Simulation summary

We ran r²SCAN on rhombohedral MgVF6 in R-3, #148 and found that its formation energy per atom is -3.41 eV atom⁻¹. We ran SOGGA on Sr2FeZnO6 in Fm-3m (remark: doubtful: it includes the strain energy of another functional's geometry) and found that its formation energy per atom is -1.88 eV atom⁻¹.